Crystal	Case	Functional	Remark	q for E_VBM ≤ EF ≤ E_CBM in a-InGaZnO4 [e]
V_O near the a-SiO2/a-InGaZnO4 interface	4.3 Å into the amorphous SiO2 from interface 2, at a site bonded to 2 Si	hybrid DFT (HSE06)	one site in one model; shallow levels aren't counted; includes a wider rearrangement of the stack	2